formula & symmetry & case & theory & remark & result & experiment \\
\hline
TiSiC2 & P63mc & -3% biaxial strain in the (0001) plane & PBEsol & - & average volume per atom 11.2 A^3/atom & - \\
monoclinic MoO$_{6}$W & P2$_{1}$/m, #11 & -1% (001) biaxial strain & rev-vdW-DF2 & - & average volume per atom 12.7 A^3/atom & - \\
SiTe2 & - & sheet & PBE & doubtful & workfunction 4.83 eV & - \\
InNa2AgO2 & I4mm & - & PBE+D3 & - & calculated direct band gap 1.251 eV & - \\
cubic O$_{2}$Zr & Fm-3m, #225 & 10 GPa & GW (G₀W₀@LDA) & - & calculated bandgap 5.06 eV & O2Zr (cubic fluorite, Fm-3m) at ambient pressure: band gap 5.8 eV (indirect) \\
BiGe$_{2}$Sb$_{3}$Te$_{8}$ & - & two-dimensional structure, biaxially strained in plane by +0.75% & r²SCAN & doubtful & conduction band minimum below the vacuum level 4.27 eV & - \\
tetragonal LaNaO$_{6}$Sn$_{2}$ & I-42m, #121 & - & PBE & doubtful: it includes the strain energy of another functional's geometry & enthalpy of formation -2.05 eV atom⁻¹ & - \\
cubic Al$_{3}$GaSb$_{4}$ & P-43m, #215 & +1% (001) biaxial strain & PBE & - & total energy per atom referenced to zero strain 1.494 meV atom⁻¹; direction-averaged in-plane stress σ$_{ip}$ (positive for tension) 0.775 GPa & - \\